Computed values

At the r2SCAN level, Hf3Mn2Si4 (space group C2/m) shows an elastic tensor component C44 of 97.9 GPa, an elastic tensor component C55 of 77.9 GPa, an elastic tensor component C66 of 122 GPa, an elastic tensor component C15 of 1.8 GPa, an elastic tensor component C25 of 14.3 GPa and an elastic tensor component C35 of -16.4 GPa.

At the r²SCAN+rVV10 level, C14H13N3O3 (space group Cc) shows a mean Bader effective charge Q_B of C of 0.34 e, a mean Bader effective charge Q_B of H of 0.14 e, a mean Bader effective charge Q_B of O of -1.21 e and a mean Bader effective charge Q_B of N of -1.00 e.

At the r2SCAN level, CaZrPt (space group P4/nmm) shows an interband part of Im ε(ω) at a photon energy of 3 eV of 6.9 and an interband part of Im ε(ω) at a photon energy of 5 eV of 9.9.

According to r2SCAN, AmS3V (space group Pnma) has an enthalpy of formation of -1.60 eV/atom.

At the r²SCAN+U level, CsTiW2O8 (space group C2/m) shows an electron effective mass along the a axis of 0.87 m_0, an electron effective mass along [010] of 1.9 m_0 and an effective electron mass in the c direction of 8.8 m_0.

According to r2SCAN, Ir2Ta (space group C2/m) has a density of states at the Fermi level with spin-orbit coupling of 0.62 per eV per atom and a cohesive energy with SOC of 7.43 eV/atom.

At the HSE06 level, Cs4PuS4 (space group I-42m) shows a calculated minimum direct band gap of 2.38 eV.

At the HSE06 level, MgSO3 (space group P21/c) shows a calculated band gap of 6.72 eV.